Calculated properties

[DFT-PBE] Ca3SrS (Pm-3m): Hill shear modulus = 15.06 GPa, modulus of elasticity (Hill average) = 37.75 GPa, C11 = 42.35 GPa, C12 = 17.07 GPa, C44 = 16.94 GPa
[PET-OMat-S (machine-learned potential)] wurtzite AlSb: Hill shear modulus = 28.02 GPa, modulus of elasticity (Hill average) = 70.14 GPa, C11 = 87.85 GPa, C12 = 31.71 GPa, C13 = 21.85 GPa, C33 = 97.07 GPa [measured: AlSb (F-43m): shear modulus = 33 GPa (polycrystal, 298 K); AlSb (zincblende, F-43m): Young's modulus = 79.4 GPa (isotropic polycrystal average)]
[SevenNet-l3i5 (machine-learned potential)] CaHfO2S (P4/mmm, no. 123), at 3 GPa: Hill shear modulus = 66.07 GPa, modulus of elasticity (Hill average) = 168.6 GPa, C11 = 372.3 GPa, C12 = 94.69 GPa, C13 = 40.41 GPa, C33 = 153.1 GPa
[MACE-MPA-0 (machine-learned potential)] KYSn2O6 (P4/mmm, no. 123): Hill shear modulus = 87.69 GPa, modulus of elasticity (Hill average) = 220.9 GPa, C11 = 279.8 GPa, C12 = 72.85 GPa, C13 = 91.47 GPa, C33 = 308.8 GPa
[DFT-PBE] diamond-cubic Ge (Fd-3m, no. 227): Hill shear modulus = 44.49 GPa, modulus of elasticity (Hill average) = 107.3 GPa, energy per atom referenced to the P43212 structure = -141.1 meV/atom, Voigt-Reuss-Hill Poisson ratio ν_VRH = 0.206, Vickers hardness predicted by an empirical model = 6.718 GPa, polycrystalline longitudinal elastic wave velocity vl = 4.889 km/s [measured: shear modulus = 53.82 GPa (cubic, 298 K), Young's modulus = 141 GPa (single crystal), Poisson's ratio = 0.28, microindentation hardness = 7.644 GPa, longitudinal speed of sound = 5.5 km/s (single crystal)]
[MACE-MPA-0 (machine-learned potential)] InGaAlP3 (P3m1, no. 156): Hill shear modulus = 37.88 GPa, modulus of elasticity (Hill average) = 98.16 GPa, C11 = 138.7 GPa, C12 = 57.85 GPa, C13 = 45.54 GPa, C33 = 145.5 GPa
[SevenNet-0 (machine-learned potential)] W3TaGeSi7 (Imm2, no. 44): Hill shear modulus = 58.75 GPa, modulus of elasticity (Hill average) = 160.0 GPa
[PET-OMat-S (machine-learned potential)] PdNiSn2 (Pmn21, no. 31): Hill shear modulus = 29.90 GPa, modulus of elasticity (Hill average) = 81.49 GPa
[DFT-PBE] In3Sb2As (P3m1, no. 156): Hill shear modulus = 19.83 GPa, modulus of elasticity (Hill average) = 50.97 GPa, C11 = 68.95 GPa, C12 = 27.49 GPa, C13 = 21.77 GPa, C33 = 76.47 GPa
[PET-OMat-S (machine-learned potential)] ordered Zr0.25Ti1.75N (Cm, no. 8): Hill shear modulus = 114.5 GPa, modulus of elasticity (Hill average) = 286.3 GPa
[PET-OMat-S+D3(BJ) (machine-learned potential)] W2Mo2S7Se (Cm, no. 8): Hill shear modulus = 37.07 GPa, modulus of elasticity (Hill average) = 91.67 GPa, Voigt-Reuss-Hill Poisson ratio ν_VRH = 0.237
[PET-OMAD-S (machine-learned potential)] B6Al2P7As (P3m1, no. 156): Hill shear modulus = 74.15 GPa, modulus of elasticity (Hill average) = 185.8 GPa, C11 = 208.1 GPa, C12 = 55.52 GPa, C13 = 81.43 GPa, C33 = 303.9 GPa
[DFT-PBE] KSn2AsBr2 (P-6m2, no. 187) (remark: doubtful): Hill shear modulus = 12.09 GPa, modulus of elasticity (Hill average) = 31.70 GPa, C11 = 38.18 GPa, C12 = 22.39 GPa, C13 = 19.29 GPa, C33 = 56.04 GPa
[MACE-MPA-0 (machine-learned potential)] Hg2SeTe (P3m1): Hill shear modulus = 13.11 GPa, modulus of elasticity (Hill average) = 35.18 GPa, C11 = 57.78 GPa, C12 = 33.13 GPa, C13 = 23.54 GPa, C33 = 58.12 GPa
[MACE-MPA-0 (machine-learned potential)] NaCl-type LaS: Hill shear modulus = 39.33 GPa, modulus of elasticity (Hill average) = 101.6 GPa, C11 = 187.7 GPa, C12 = 28.07 GPa, C44 = 23.44 GPa, Voigt-Reuss-Hill Poisson ratio ν_VRH = 0.292
[EAM (force field)] FeAu2Ni4 (R-3m, no. 166): Hill shear modulus = 40.57 GPa, modulus of elasticity (Hill average) = 110.4 GPa, C11 = 195.0 GPa, C12 = 102.8 GPa, C13 = 89.93 GPa, C33 = 228.8 GPa
[GFN1-xTB (tight binding)] SnSi2Ge3 (P3m1, no. 156): Hill shear modulus = 30.85 GPa, modulus of elasticity (Hill average) = 80.51 GPa, C11 = 111.8 GPa, C12 = 47.09 GPa, C13 = 43.41 GPa, C33 = 128.9 GPa
[PET-OMat-S (machine-learned potential)] ScBiAl2O6 (R3, no. 146): Hill shear modulus = 89.49 GPa, modulus of elasticity (Hill average) = 226.1 GPa, C11 = 330.6 GPa, C12 = 136.9 GPa, C13 = 72.82 GPa, C33 = 241.7 GPa
[GFN1-xTB (tight binding)] TiMoS4 (P-6m2) (remark: doubtful: it relaxed to a cell whose proportions differ from the given one's by over 8%): Hill shear modulus = 18.26 GPa, modulus of elasticity (Hill average) = 49.27 GPa, C11 = 138.6 GPa, C12 = 49.45 GPa, C13 = 15.44 GPa
[r2SCAN+rVV10] GeHfN2 (R-3m): Hill shear modulus = 107.3 GPa, modulus of elasticity (Hill average) = 268.1 GPa, C11 = 348.9 GPa, C12 = 87.27 GPa, C13 = 90.69 GPa
[PET-MAD-S 1.6+D3(BJ) (machine-learned potential)] CuAu-I ordered In0.5Ga0.5As: Hill shear modulus = 32.12 GPa, modulus of elasticity (Hill average) = 81.84 GPa, energy per atom referenced to the Amm2 structure = 4.54 meV/atom, Voigt-Reuss-Hill Poisson ratio ν_VRH = 0.274, Vickers hardness predicted by an empirical model = 4.850 GPa, polycrystalline longitudinal elastic wave velocity vl = 4.326 km/s
[PET-OMAD-S+D3(BJ) (machine-learned potential)] Ca3SiS (Imma, no. 74): Hill shear modulus = 19.99 GPa, modulus of elasticity (Hill average) = 52.43 GPa, Voigt-Reuss-Hill Poisson ratio ν_VRH = 0.311, polycrystalline longitudinal elastic wave velocity vl = 5.666 km/s, isotropic aggregate VS = 2.966 km/s, ΘD (elastic) = 331.9 K
[PET-OMAD-S (machine-learned potential)] YTe (P-6m2, no. 187): Hill shear modulus = 41.68 GPa, modulus of elasticity (Hill average) = 102.7 GPa, C11 = 99.40 GPa, C12 = 29.60 GPa, C13 = 48.52 GPa, C33 = 140.7 GPa
[SevenNet-l3i5 (machine-learned potential)] RuCoSi2 (P21, no. 4): Hill shear modulus = 68.94 GPa, modulus of elasticity (Hill average) = 184.8 GPa
[PET-OMat-S (machine-learned potential)] HgCd3S2Te2 (P3m1): Hill shear modulus = 13.54 GPa, modulus of elasticity (Hill average) = 36.55 GPa, C11 = 58.45 GPa, C12 = 32.94 GPa, C13 = 28.01 GPa, C33 = 69.96 GPa
[SevenNet-l3i5 (machine-learned potential)] Pb2NbRuO6 (P4/mmm, no. 123): Hill shear modulus = 62.88 GPa, modulus of elasticity (Hill average) = 167.1 GPa, C11 = 281.0 GPa, C12 = 96.82 GPa, C13 = 103.6 GPa, C33 = 292.2 GPa
[GFN1-xTB (tight binding)] ordered Sn0.2Si0.8C (Cm, no. 8): Hill shear modulus = 121.8 GPa, modulus of elasticity (Hill average) = 302.4 GPa, Voigt-Reuss-Hill Poisson ratio ν_VRH = 0.241, Vickers hardness predicted by an empirical model = 18.39 GPa, polycrystalline longitudinal elastic wave velocity vl = 9.259 km/s
[GFN1-xTB (tight binding)] PbSi5N8 (Pm, no. 6): Hill shear modulus = 62.61 GPa, modulus of elasticity (Hill average) = 164.2 GPa, Voigt-Reuss-Hill Poisson ratio ν_VRH = 0.311, polycrystalline longitudinal elastic wave velocity vl = 7.190 km/s, isotropic aggregate VS = 3.765 km/s
[DFT (LDA)] In2GaAlSb4 (R3m, no. 160): Hill shear modulus = 25.97 GPa, modulus of elasticity (Hill average) = 66.46 GPa, C11 = 87.92 GPa, C12 = 33.79 GPa, C13 = 28.04 GPa, C33 = 96.77 GPa
[PET-OMat-S (machine-learned potential)] delafossite AgAlO2 (R-3m): Hill shear modulus = 66.98 GPa, modulus of elasticity (Hill average) = 175.0 GPa, C11 = 282.3 GPa, C12 = 75.28 GPa, C13 = 56.94 GPa, C33 = 430.8 GPa
[MACE-MPA-0 (machine-learned potential)] AlBiSc2O6 (R32): Hill shear modulus = 36.36 GPa, modulus of elasticity (Hill average) = 100.1 GPa, C11 = 241.0 GPa, C12 = 145.5 GPa, C13 = 81.06 GPa, C33 = 165.0 GPa
[EAM (force field)] TiWCo4 (F-43m, no. 216): Hill shear modulus = 75.81 GPa, modulus of elasticity (Hill average) = 201.2 GPa, C11 = 273.3 GPa, C12 = 154.1 GPa, C44 = 89.05 GPa